Computed values

When O$_3$ on the bare ZrN(100) surface (adsorbed as the whole molecule, 0.73 per square nanometre) is calculated with rev-vdW-DF2 (remark: the program warned about an electronic state; at best metastable, as a reacted form is lower in r2SCAN+rVV10), the min. d(O–Zr), adsorbate O to surface Zr is 2.27 angstrom.